{"formula": "Al(CH3CH(CH2)CH3)F2* → AlF2* + CH3CH(CH2)CH3* over the Al/Rh-terminated RhAl (110) surface", "xc": "RPBE//rev-vdW-DF2", "activation barrier from the adsorbed reactant [eV]": 0.67, "energy of the transition state relative to the gas-phase reactant [eV]": -0.33}
{"formula": "splitting of CH2NC* into CH2* and CN* on the CoSi2(111) surface with silicon as the outermost layer", "xc": "RPBE//rev-vdW-DF2", "activation barrier from the adsorbed reactant [eV]": 1.05}
{"formula": "PF2* → PF* + F* on Al/Ir-terminated IrAl(110)", "xc": "optB88-vdW//rev-vdW-DF2", "remark": "the same calculation in rev-vdW-DF2 missed its lab check; the saddle has no imaginary mode on a rigid slab; an earlier saddle may be higher", "activation barrier from the adsorbed reactant [eV]": 0.16}
{"formula": "surface decomposition of CH3NH2* to CH2NH2* + H* on the Si termination of TiSi2(111) in the C54 phase", "xc": "optB88-vdW//rev-vdW-DF2", "remark": "the same calculation in rev-vdW-DF2 missed its lab check; the barrier may be too low, as DFT didn't follow the whole path", "activation barrier from the adsorbed reactant [eV]": 1.43, "energy of the transition state relative to the gas-phase reactant [eV]": 0.56}
{"formula": "the reaction CH2C* → CHC* + H* on Si-terminated ZrSi2(021) (axes c < a < b)", "xc": "RPBE//rev-vdW-DF2", "activation barrier from the adsorbed reactant [eV]": 1.05}
{"formula": "the reaction Ir(CH3C(O)CC(CH3)O)* → Ir* + CH3C(O)CC(CH3)O* on Ir(111)", "xc": "r2SCAN+rVV10//rev-vdW-DF2", "remark": "the same calculation in rev-vdW-DF2 missed its lab check", "activation barrier from the adsorbed reactant [eV]": 0.97}
{"formula": "decomposition of surface-bound CH3CH to surface-bound CH3C and hydrogen adatom on Ru(10-15)", "xc": "optB88-vdW//rev-vdW-DF2", "remark": "the same calculation in rev-vdW-DF2 missed its lab check", "activation barrier from the adsorbed reactant [eV]": 0.33}
{"formula": "reaction cod* → cyclo[CCH2CH2CHCHCH2CH2CH]* + H* on Al-terminated θ-CuAl2(001)", "case": "cod: 1,5-cyclooctadiene", "xc": "RPBE//rev-vdW-DF2", "activation barrier from the adsorbed reactant [eV]": 1.75, "energy of the transition state relative to the gas-phase reactant [eV]": 1.46}